First-principles data

Ga-O bond cleavage of the Ga silicate cluster model Ga(OH)2(H2O)-OSi(OH)3 by acid hydrolysis with H3O⁺ in water, 3 additional explicit water molecules, 1 M etchant, hydrolysis by B3LYP-D4/C-PCM (remark: this method missed its lab check; the metal has fewer neighbors than in many solids, so may react far more easily than its film; the metal may hold too few waters; ωB97M-V's barriers on metals are below measured ones; forms with a further bridge, which can be much lower, were left out) => Gibbs energy rise at 25 °C (between the two points that set ωB97M-V's barrier) 27.6 kJ/mol
F-covered Ru(10-10) (4.4 F atoms per nm² on the terrace), etch step *RuO3 + *F → RuO3F(g) (the Ru is an adatom, and takes F from the terrace), cell area 0.92 nm² by r2SCAN+rVV10 (remark: not checked against measurements; r2SCAN+rVV10's magnetism here may be an artefact; the open-shell product is less sure) => reaction energy (to the separated products) 6.82 eV